DFT results

At the r2SCAN level, AlMg3P3 (P2/m, No. 10) shows a volumetric mass density of 2.12 g cm⁻³ and an atomization energy per atom of 3.45 eV/atom.
At the r2SCAN+rVV10 level, Cd2Ir4B3 (Amm2, No. 38) shows a volumetric mass density of 14.68 g cm⁻³, a decomposition energy ΔEd (compound minus competing phases) of 28 meV atom⁻¹, an atomization energy per atom of 5.98 eV/atom and a density of states at the Fermi level of 0.26 per eV per atom.
In the lab, CaSi (orthorhombic, Cmcm) shows a density of 2.39 g/cm³ (298 K). According to r2SCAN, CaSi (Pnma, No. 62) has a volumetric mass density of 2.39 g cm⁻³, a decomposition energy ΔEd (compound minus competing phases) of 10 meV atom⁻¹, an atomization energy per atom of 3.97 eV/atom and a density of states at the Fermi level of 0.33 per eV per atom.
According to r2SCAN, Pd2Sm5Sb (I4/mcm, No. 140) has a volumetric mass density of 8.36 g cm⁻³, a decomposition energy ΔEd (compound minus competing phases) of 22 meV atom⁻¹ and a density of states at the Fermi level of 0.85 per eV per atom.
At the r2SCAN+rVV10 level, AgCs (R-3m, No. 166) shows a volumetric mass density of 3.98 g cm⁻³, an atomization energy per atom of 1.90 eV/atom and a density of states at the Fermi level of 0.247 per eV per atom.
At the r2SCAN level, VO5P (P4/nmm, No. 129) shows a volumetric mass density of 3.26 g cm⁻³, a decomposition energy ΔEd (compound minus competing phases) of 18 meV atom⁻¹ and an atomization energy per atom of 5.60 eV/atom.
At the r2SCAN+rVV10 level, CsTlF2 (P21/c) shows a volumetric mass density of 6.53 g cm⁻³, a decomposition energy ΔEd (compound minus competing phases) of 36 meV atom⁻¹ and an atomization energy per atom of 3.60 eV/atom.
At the r2SCAN level, Si5O25As6 (R-3, No. 148) shows a volumetric mass density of 3.47 g cm⁻³, a decomposition energy ΔEd (compound minus competing phases) of 32 meV atom⁻¹ and an atomization energy per atom of 5.03 eV/atom.